{"compound": "zinc-blende MgSe", "space_group": "F-43m", "system": "(110) surface, 12.6 Å film", "method": "PBEsol+D3", "ionization potential (IP) [eV]": 6.36}
{"compound": "hexagonal gallium(II) sulfide", "method": "revPBE+D3(BJ)", "hole effective mass (harmonic mean over directions) [m0]": 0.415}
{"compound": "rhombohedral InGaNSb", "space_group": "R3m, #160", "system": "point defect v_N^{0}, 28-atom host supercell", "method": "revTPSS", "near-Fermi-level density of states (DOS, window half-width ≈ 0.4 eV) [states/eV per atom]": 0.208}
{"compound": "monoclinic Hf2ZrS6", "space_group": "C2/m, #12", "system": "2D sheet, 1L", "method": "PET-OMat-S+D3(BJ) (machine-learned potential)", "energy of cleavage [J/m^2]": 0.41}
{"compound": "orthorhombic PtPdGeSi", "space_group": "Pmn21, #31", "system": "(100)-oriented surface, 7.2 Å slab", "method": "LDA", "near-Fermi-level density of states (DOS, window half-width ≈ 0.2 eV) [states/eV per atom]": 0.394}
{"compound": "Mo2S3Se", "system": "sheet", "method": "WC", "ionization potential (IP) [eV]": 5.67}
{"compound": "B2 YAu", "space_group": "Pm-3m", "system": "(110) surface, 7.6 Å film", "method": "revPBE", "WF [eV]": 3.14}
{"compound": "trigonal GeSi2C2Sn", "space_group": "P3m1, #156", "system": "point defect N_C (next to 4 Si), substituted fraction x = 1/8", "method": "PBEsol", "substitution energy E_sub [eV]": -1.55}
{"compound": "AlB3N4", "system": "sheet", "method": "HSE06@PBE", "calculated bandgap [eV]": 5.13}
{"compound": "orthorhombic MoGeSi", "space_group": "Cmmm, #65", "system": "(010)-oriented surface, 16.2 Å slab", "method": "PBEsol", "WF [eV]": 4.38}
{"compound": "PtGe2", "space_group": "Pnnm", "system": "neutral Pt-on-Ge antisite, 24-atom cell, Pt-rich", "method": "vdW-DF-cx", "remark": "doubtful: it includes the strain energy of another functional's geometry", "E_form [eV]": 0.65}
{"compound": "orthorhombic TaNb2Co3Ge2Si", "space_group": "Amm2, #38", "method": "revPBE", "calculated bandgap [eV]": 0.00}
{"compound": "tetragonal Mg2SnSiN4", "space_group": "I-4, #82", "system": "(100)-oriented surface, 4.7 Å slab", "method": "PBE+D3", "ionization potential (IP) [eV]": 4.24}
{"compound": "cubic ZnNi3O4", "space_group": "Pm-3m, #221", "method": "HSE06", "remark": "not the ground state", "largest on-site spin moment [Bohr magnetons]": 1.725}
{"compound": "galena (lead(II) sulfide)", "method": "PBEsol", "a-axis lattice constant [angstrom]": 5.901, "observed": "a = 5.934 Å (galena)"}
{"compound": "3R-molybdenum disulphide", "system": "2D sheet, 3-layer-thick film", "method": "PBEsol", "calculated bandgap [eV]": 0.94}
{"compound": "WMoSi4", "space_group": "Cmme", "method": "PBEsol", "near-Fermi-level density of states (DOS, window half-width ≈ 0.4 eV) [states/eV per atom]": 0.120, "Hill shear modulus [GPa]": 195.3, "polycrystalline Young's modulus (Hill) [GPa]": 455.1, "Poisson's ratio from the Hill-averaged bulk and shear moduli": 0.165, "longitudinal wave speed cL in a polycrystal [km s⁻¹]": 7.735, "speed of sound (shear waves, polycrystal) [km s⁻¹]": 4.898}
{"compound": "monoclinic digallium tritelluride", "space_group": "Cc, #9", "method": "PET-OMAD-S (machine-learned potential)", "bulk modulus B0 [GPa]": 27}
{"compound": "cubic NaAgO", "space_group": "F-43m, #216", "system": "(110)-oriented surface, 6.0 Å slab", "method": "PBE", "electron affinity χ [eV]": 3.51}
{"compound": "SnGeSc2Te5", "space_group": "Cm", "method": "PW91", "remark": "doubtful: it includes the strain energy of another functional's geometry", "ΔEf [eV/atom]": -0.72}
{"compound": "orthorhombic AgNiAu2Sn2", "space_group": "Cmcm, #63", "method": "PBE", "mean atomic volume [Å³/atom]": 19.8}
{"compound": "rhombohedral BiSbS3", "space_group": "R3m, #160", "system": "2D sheet, 2-layer-thick film", "method": "HSE06@PBE", "calculated bandgap [eV]": 1.07}
{"compound": "orthorhombic WMoGeSi3", "space_group": "Amm2, #38", "system": "(010)-oriented surface, 6.8 Å slab", "method": "r2SCAN", "WF [eV]": 4.29}
{"compound": "hexagonal aluminum monoxycarbide", "space_group": "P-6m2, #187", "method": "PBE", "ΔEf [eV/atom]": -1.22}
{"compound": "rhombohedral AuGaS2", "space_group": "R3m, #160", "system": "2D sheet, 1L", "method": "PBE+D3(BJ)", "average nearest-neighbor distance ⟨dNN⟩ [angstrom]": 2.368, "vertical distance between the top and bottom atoms [angstrom]": 3.306, "a-axis lattice constant [angstrom]": 4.054}
{"compound": "NbNiSi", "space_group": "F-43m", "method": "PBE+rVV10L", "near-Fermi-level density of states (DOS, window half-width ≈ 0.2 eV) [states/eV per atom]": 0.896, "mean Fermi velocity ⟨vF⟩ [10⁵ m/s]": 3.234}
{"compound": "orthorhombic SnSi3Ge4", "space_group": "Pmm2, #25", "system": "point defect v_Ge^{0} (next to 2 Si and 2 Sn), relative to the pure elements, supercell of 32 atoms", "method": "PET-OMAD-S (machine-learned potential)", "E_form [eV]": 1.62}
{"compound": "cubic Ca3Rh4Sn13", "space_group": "Pm-3n, #223", "system": "point defect Pb_Sn (12-fold site), substituted fraction x = 1/26", "method": "PBEsol", "remark": "doubtful: it includes the strain energy of another functional's geometry", "substitution energy E_sub [eV]": 0.09}
{"compound": "trigonal MnFe2", "space_group": "P-3m1, #164", "method": "PBE", "total magnetic moment per atom [μ_B/atom]": 1.66}
{"compound": "rhombohedral WMoS3Se", "space_group": "R3m, #160", "system": "point defect Sb_Se, at a (0001) biaxial strain of -1.5% (ordered structure's axes), site fraction 1/4", "method": "rev-vdW-DF2", "remark": "doubtful: the moment doesn't fit the electron count, so bands are partly filled on this k-mesh", "total magnetic moment per cell [Bohr magnetons]": 0.744, "largest on-site spin moment [Bohr magnetons]": 0.085}
{"compound": "Pt3S2Se4", "space_group": "C2/m", "method": "PBEsol", "a-axis lattice constant [angstrom]": 11.60, "b [angstrom]": 3.694, "c [angstrom]": 8.037}
{"compound": "4H-tin(IV) sulfide", "system": "2D sheet, 4-layer-thick film", "method": "PBE+D3(BJ)", "energy of cleavage [J/m^2]": 0.33}